Compound; Space group; Case; Functional; Theoretical VBM–CBM gap [eV]; lab value
Al1 Na1 S2; P-3m1; -; WC; 2.62; -
Ge2 N2 O1; Cmc2_1; uniaxial strain ∥ [010]: +1%; HISS; 5.41; -
WMnCrAl; F-43m; -; r2SCAN; 0.00; -
Zr2CAs; R3m; -; HSE06; 0.00; -
Mg1 S2 Zn1; R3m; biaxial ε∥ = -3%, (0001) plane; HSE06; 3.74; -
Cd1 Cu2 S1 Se1 Si1 Te2; Cm; [100], [010] shear strain component = +3.6%; HSE06; 1.26; -
As1 B2 P1; P-4m2; -; QSGW; 1.87; -
wurtzite BP; P63mc; -; evGW0@PBEsol; 1.78; BP (zinc blende, F-43m): band gap 2.0 eV